When an O atom (bonded to 1 In, 1 Ga and 2 Zn; 3.14 Å from the defect) at an O vacancy holding one H (charge -1; as H on metal; the missing O was bonded to 2 In and 1 Zn; nearest metals Zn at 1.7 Å, In at 1.7 Å, In at 2.3 Å, Zn at 3.2 Å and In at 3.3 Å) in a-InGaZnO4 at a low density of 5.53 g/cm³ is calculated with DFT (r2SCAN) (remark: such values missed their lab check; a learned potential made the glass; metals trap two of the electrons, and in HSE06 such forms are almost never as stable as charge +1; the sign means little, as η is near 1), the ¹⁷O QCC (C_Q) is 4.16 MHz and the EFG asymmetry parameter η is 0.91.
When an O atom (bonded to 2 In and 1 Ga; 2.93 Å from the defect) at interstitial H (charge -1; as a hydroxyl; nearest metals Zn at 2.5 Å, In at 2.7 Å, Zn at 2.7 Å, In at 3.0 Å and Ga at 3.1 Å) in amorphous In-Ga-Zn oxide (In:Ga:Zn = 2:2:1) is calculated with LAK on r2SCAN geometries (remark: such values missed their lab check; a learned potential made the glass; metals trap two of the electrons, and in HSE06 such forms are almost never as stable as charge +1), the ¹⁷O QCC (C_Q) is 4.68 MHz.